Computed values

Calculations on AuScTe2 [I-42d] with r2SCAN yield a ΔHf of -0.71 eV/atom.

With vdW-DF-cx, we obtain for AlN (aluminum nitride) [F-43m] (+1.12% shear, axes [110] and [001]) an energy difference ΔE with respect to the unstrained lattice of 0.739 meV/atom and a shearing stress of 1.996 GPa.

Calculations on MoSi2-type Ti2Pd with r2SCAN yield a lowest optical phonon frequency at Γ (imaginary shown as negative) of 153.6 cm-1.

Calculations on TiMoGe [Pmm2] (cell parameters taken from TiNbGe) with r2SCAN (remark: doubtful) yield an unscreened plasma energy averaged over polarisation directions of 2.627 eV.

With HSE06, we obtain for InAl4SbAs4 [R3m] (ε_biax = -0.5% in the (11-20) plane) a calculated Eg of 1.37 eV.

With r2SCAN, we obtain for Pb5ZnS5Te [Cm] an atomic volume of 27.9 Å3/atom.

With r2SCAN, we obtain for MnPt8 [I4/mmm] a ΔHf of -0.25 eV/atom.

With r2SCAN+D3(BJ)-ATM, we obtain for ScAgF4 [P4/mmm] an average electron effective mass of 0.64 m_0.

With LDA, we obtain for Hf3VO8 [Immm] a magnetic moment per atom of 0.08 μ_B/atom.

With BEEF-vdW, we obtain for RbKCd2Sb2 [P-3m1] a lowest optical phonon frequency at Γ (imaginary shown as negative) of 32.61 cm-1.

Calculations on BaRh2Cu [R-3m] with PBEsol (remark: doubtful: two programs disagree under PBEsol) yield a ρλ along the c-axis of 559.3 10⁻¹⁶ Ω m².

Calculations on Hf3C2N [I4/mmm] with SevenNet-l3i5 (machine-learned potential) (remark: without LO-TO splitting) yield an ω_max(Γ) of 620 cm-1.